Calculated properties

When ZrSnSe₂S₂ (space group P-4, #81) (+1.6% (110) biaxial strain) is calculated with GGA-PBEsol, the electron effective mass is 0.65 m0. We ran r²SCAN on Li₃AsS₃Te (space group R3m, #160) and found that its electron effective mass is 0.67 m0. When C₅H₄N₂O₃S₂ (space group P-1, #2) is calculated with r2SCAN+D3(BJ)-ATM, the electron effective mass is 2.37 m0. When Pb2BiNbO6 (space group R3) is calculated with optB88-vdW, the electron effective mass is 0.94 m0. Experimentally, WO3 (P21/c) at ambient pressure has an electron mass of 0.9 m_e (298 K, approximate value). We ran HSE on WO3 (space group Pbcn) (at 12 GPa) (remark: doubtful: the result may have an error that comes from the set-up or the analysis) and found that its electron effective mass is 0.46 m0. We ran HSEsol on thallium gallium telluride (TlGaTe₂) (space group Ama2, #40) and found that its electron effective mass is 0.47 m0. We ran TASK on ordered Mg₀.₄Hg₀.₆S₀.₈Se₀.₂ (space group I-4m2, #119) and found that its electron effective mass is 0.22 m0. We ran PBEsol+U on RbNiO6I (space group P312) (at 6 GPa) and found that its electron effective mass is 2.36 m0. When CaZn₇O₈ (space group P3m1, #156) is calculated with r2SCAN+rVV10, the electron effective mass is 0.22 m0. When CaBF₅ (space group Pmn2₁, #31) is calculated with r²SCAN, the electron effective mass is 0.78 m0. We ran TASK on carbon dioxide (CO₂) (space group P4₂/mnm, #136) (at 1 GPa) and found that its electron effective mass is 2.65 m0. We ran GGA-PBEsol on Rb3SbO4 (space group Imm2) and found that its electron effective mass is 0.44 m0.